We ran r2SCAN on melilite-type Y2Be2GeO7(201) (terminated by half a layer of O, with half a layer of O and O beneath) and found that its γ_surf is 1.37 J/m2.

When a Si vacancy defect (Vac_Si) in chalcopyrite MgSiP2 (in the growth environment that most promotes this defect) is calculated with r2SCAN with HSE06 band edges, the defect formation energy of the -3 charge state for EF at the valence band edge is 8.99 eV and the defect formation energy of the -4 charge state for EF at the valence band edge is 11.30 eV.

We ran r2SCAN with HSE06 band edges on N on O's site in Pb2B2O5 (P1) (site 1a at 0.3 0.27 0.84, in the growth that favours it most) and found that its defect formation energy of the +2 charge state for EF at the valence band edge is 1.18 eV, its defect formation energy of the +1 charge state for EF at the valence band edge is 1.67 eV, its defect formation energy of the 0 charge state for EF at the valence band edge is 2.84 eV and its defect formation energy of the -1 charge state for EF at the valence band edge is 4.52 eV.

We ran HSE06 on a Ru-for-C substitution (Ru_C) in Si2(CN2)N2 (Aea2) and found that its E(0/+1) - E_VBM is 2.23 eV, its donor ionization energy (0/+1) is 3.57 eV, its acceptor ionization energy (−1/0) is 2.54 eV, its E_CBM - E(−1/0) is 3.25 eV, its E(−2/−1) - E_VBM is 4.31 eV and its E_CBM - E(−2/−1) is 1.48 eV.